{"compound": "YOs2SiC", "space_group": "Cmcm", "method": "the bands' velocities (r²SCAN, with PBEsol's spin-orbit correction)", "plasma energy in r2SCAN [eV]": 3.17}